DFT results

Task: estimate the harmonic transition-state theory on r2SCAN+rVV10//rev-vdW-DF2 result for the reaction HCO* → CO* + H* on Al-terminated D023-ZrAl3(110) (remark: the same calculation in rev-vdW-DF2 missed its lab check on barriers; the barrier may be too low, as DFT didn't follow the whole path).
Answer: 200 °C forward rate constant, log10(k/s⁻¹) 2.4, 300 °C forward rate constant, log10(k/s⁻¹) 4.4, 400 °C forward rate constant, log10(k/s⁻¹) 5.8 and log10 of the site-normalized backward rate constant in s⁻¹ at unit coverages, 300 °C 4.8

Q: What does ωB97M-V/SMD//B3LYP-D4 give for the breaking of the Zr-O bond by aqueous F⁻ in zirconium silicate modeled as the cluster Zr(OSiH3)2(OH)-OSiH3 (3 additional explicit water molecules, 1 M etchant, pathway in which the metal first binds the incoming group) (remark: this method missed its lab check; the metal has fewer neighbors than in many solids, so may react far more easily than its film; the metal may hold too few waters; ωB97M-V's barriers on metals are below measured ones; forms with a further bridge, which can be much lower, were left out)?
A: The Δ‡G at 25 °C (greatest increase from the reactants or any preceding local minimum) is 53.4 kJ/mol and the log10 of the Eyring rate constant per bond (s⁻¹) at 25 °C and 1 M etchant is 3.4.

Q: What does transition-state theory on r2SCAN+rVV10 give for an Os adatom on Rh(100) (remark: this method missed its lab check on barriers; the program warned about an electronic state; the prefactor is assumed, and may be tenfold off)?
A: The single-path rate of place exchange between adatom and surface atom at 25 °C is 1.2 s⁻¹, the single-path rate of place exchange between adatom and surface atom at 100 °C is 350 s⁻¹, the single-path rate of place exchange between adatom and surface atom at 250 °C is 240000 s⁻¹ and the single-path rate of place exchange between adatom and surface atom at 400 °C is 8.8e+06 s⁻¹.

Task: estimate the DFT-LDA result for a bilayer of WSiGeN4 (N-Ge-N-W-N-Si-N from the bottom) on MoSi2N4 midway between AbBcBbA BcCaCcB and AbBcBbA CaAbAaC stacking (sites labeled bottom to top, uppercase for anions and lowercase for cations, strained to the same lattice parameter) (remark: not checked against measurements).
Answer: relative stacking energy (reference: AbBcBbA BcCaCcB) 13.52 meV per unit cell, perpendicular distance between facing atomic planes of neighbouring layers 3.034 Å and electrostatic potential offset between vacuum plateaus (top minus bottom) 549.0 mV

Q: What does r2SCAN+rVV10 give for one Re atom on free-standing monolayer 1H-MoTe2 with one Te vacancy in the upper face (where it lands from above) (remark: this method missed its lab check)?
A: The signed height from the midplane of the layer, positive above is 1.12 Å.

Q: What does DFT-LDA give for an α-In2Se3-type monolayer of GaInSeTe2 (Te-Ga-Se-In-Te from the bottom) (the polar form is the one with its fourfold metal below, in the reversed form with its fourfold metal above, on the polar form's lattice) (remark: not checked against measurements)?
A: The electrostatic potential step ΔV (upper minus lower vacuum) is 0.834 V.

Task: estimate the LDA on r2SCAN+rVV10 geometries result for a shorted capacitor of polar (Pca21) Hf0.5Zr0.5O2 (001) on Ti-ended TiN(111) and under Al(111) (8 cation planes thick, ordered alloy, rock-salt TiN and fcc Al strained to fit the film, abrupt single-domain model, polarization counted from cubic fluorite, at the top electrode) (remark: the same calculation in r2SCAN+rVV10 missed its lab check; the top electrode is strained by up to 6.9%; an electrode reconstructed; includes any change in the interface's bonding).
Answer: switching-induced shift of the electron injection barrier (P away from minus toward the electrode) -0.43 eV

Task: estimate the DFT (PBEsol) result for a lone Zr adatom at a square-microfaceted A step on Pd(111) (remark: the same calculation in r2SCAN+rVV10 missed its lab check on metal adatoms; the adatom is metastable, as it's lower once it enters or rearranges the surface).
Answer: E_ads(step foot) relative to the gas-phase atom (negative = exothermic) -9.390 eV